formula, symmetry, case, theory, result
BaCd2O3, "Pmmn, No. 59", -, HSE06 hybrid DFT, theoretical energy gap 1.73 eV
Mo3Ni3SiP2, "P-62m, No. 189", -, r2SCAN meta-GGA, shear modulus of elasticity 107.8 GPa; Young's modulus of elasticity 283 GPa
NiMnO2(OH)2, P21, -, r²SCAN+U, net spin moment 0.00 Bohr magnetons per atom
Mo2Sb3Se4, P3, no spin, r²SCAN+rVV10, ΔEf -0.44 eV per atom
KBaRe2O6, "P4/mmm, No. 123", -, r2SCAN meta-GGA, largest atomic magnetic moment 0.75 μ_B; volume magnetization μ0M 0.00 T; magnitude of the spin polarisation P at the Fermi energy 0.0 %; energetic preference for ferromagnetism over the lowest-lying alternative ordering -132 meV per magnetic atom
Na(NH3)NH2, "Cc, No. 9", -, r2SCAN meta-GGA, ΔEf -0.35 eV per atom
ZrRh2Be, Fm-3m, element: Be, "PBEsol, harmonic", "lowest non-acoustic phonon frequency at Γ using the PBEsol functional (negative values denote imaginary modes) 190 cm⁻¹; highest Γ-point phonon frequency without LO-TO splitting (PBEsol) 308 cm⁻¹; PBEsol frequency of the softest cell-doubling mode (negative values denote imaginary modes) 89 cm⁻¹; largest imaginary phonon frequency from PBEsol (shown as negative, 0 if none) 0 cm⁻¹; upper edge of the PBEsol phonon spectrum 381 cm⁻¹; average phonon frequency (PBEsol) 206 cm⁻¹"
Hg3Se2S, C2, -, HSE06+D3, atomic volume 24.3 A^3/atom